Simulation summary

Compound & Space group & System & Theory & Remark & Result \\
\hline
Hf$_{2}$MoS$_{6}$ & R$\bar{3}$ & under 2 GPa & LDA (VWN) & - & net magnetization 0.11 μ_B/atom \\
SrAg$_{3}$ & Pmmn & - & PBEsol & without LO-TO splitting & ω$_{max}$(Γ) 171 1/cm \\
CdGePSb & P1 & P1 chemical order, 58% hetero-pairs & HSE06 & - & computed energy band gap 0.48 eV \\
MnFe$_{7}$B$_{8}$ & Cm & - & PET-OMat-S (machine-learned potential) & - & formation energy per atom -0.39 eV atom⁻¹ \\